{"compound": "CuFeP", "space_group": "P4/nmm, tetragonal", "method": "r2SCAN", "CIE L*": 78, "CIELAB red-green coordinate a*": 1, "CIE 1976 b* coordinate": 11, "CIELAB chroma": 11}
{"compound": "Ba3Ga2SnGe", "space_group": "Imm2", "method": "r2SCAN", "CIE L*": 72, "CIELAB red-green coordinate a*": -2, "CIE 1976 b* coordinate": -1, "CIELAB chroma": 2}